Computed values

reaction HCl* → Cl* + H* on Si-terminated Mo3Si(110) precovered with 8.9 C per nm², 1.35 nm² cell by optB88-vdW//rev-vdW-DF2 (remark: not checked against measurements; the surface itself rearranges; may include a further rebuilding of the surface) → energy change of the surface reaction, each species adsorbed on its own -1.78 eV
surface step Mo(acac)3* → Mo(CH3C(O)CC(CH3)O)(acac)2* + H* on a slab of Mo(110) carrying 14.3 preadsorbed Al atoms per nm², 1.75 nm² cell, acac: acetylacetonate by r2SCAN+rVV10//rev-vdW-DF2 (remark: the same calculation in rev-vdW-DF2 missed its lab check on clean surfaces' barriers; the clean surface was searched harder than the layer; it binds differently on the clean surface) → transition-state destabilization relative to the clean surface, both energies referenced to the gas (positive = less stable) 5.27 eV
w-ZnO:Ca with Ca at 8.33% of cation sites, (0001) film at 0% biaxial strain, one quasi-random Zn44Ca4O48 cell, uniform polarization reversal through the layered hexagonal structure by HSE06 on r2SCAN+rVV10 geometries (remark: not checked against measurements) → activation barrier for ferroelectric switching 252.2 meV per formula unit
PbZr0.5Ti0.5O3(001) thin-film capacitor (polar tetragonal P4mm phase) with TiC(001) electrodes at zero bias (short circuit), 17 cation planes thick, ending in (Zr,Ti)O2, ordered alloy, rock-salt TiC strained to fit the film, abrupt single-domain model, at the interface that the polarization points toward by r2SCAN+rVV10 (remark: not checked against measurements; the electrode is strained by up to 7.7%) → interface distance d from the film's terminal cations to the electrode's first atomic layer 2.29 Å, first-layer buckling of the electrode 0.33 Å, net Bader charge on the half of the electrode adjacent to the interface -0.22 e/nm², mean O Bader charge (outermost O sites of the film) -1.29 e, signed distance from the film's outermost cation plane to its outermost oxygen atom (outward positive) -0.19 Å